Simulation summary

Ce5C2Cl9 (space group P-1) by r2SCAN+U => effective hole mass along a direction tilted 8° from the c axis 7.4 m_0, hole effective mass at 15° from the normal to the ac plane 37 m_0
KCd2Cl5 (space group Cmcm) by r2SCAN+rVV10 => c-axis hole mass m$_h$,c 0.47 m_0, hole effective mass along [010] 8.2 m_0, hole effective mass along the a axis 36 m_0